Computed values

Within GGA-PBEsol, Hf1 O4 Sn1 (space group No. 11) ((010)-plane biaxial strain: -1%) is found to have a mh* (harmonic average over directions) of 1.993 m₀, an energy relative to the unstrained structure of 2.220 meV/atom and a mean biaxial stress (tension positive) of -2.829 GPa.
O4 Sc1 Ta1 (space group No. 115) (10 GPa) was studied in LAK, where its mh* (harmonic average over directions) equals 1.116 m₀.
Within GGA-PBEsol, In2 N4 Sc1 Y1 (space group No. 12) is found to have an effective mass of electrons of 0.21 m₀.
Within GGA-PBE, ordered Mg0.25Cd0.5Zn0.25Te (space group No. 82) is found to have a cell length a of 6.480 Å, a c of 12.96 Å, a theoretical density of 5.037 g/cm^3 and an average nearest-neighbor distance of 2.748 Å.